{"compound": "monoclinic ZrO2", "system": "Ta_{Zr}-Y_{Zr} pair, charge -1, spin 1/2, about C1 symmetry, nucleus: Zr with 7 O at 2.07 to 2.26 Å, 3.46 Å from the atom with the most spin", "method": "r2SCAN on HSE06 geometries", "remark": "hardly checked against measurements for such a metal; the isotropic part lacks core polarization; in a test radical the isotropic part was over 25% off the all-electron value", "anisotropic component (A∥ − A_iso)/2 of the ⁹¹Zr hyperfine tensor [MHz]": -0.80}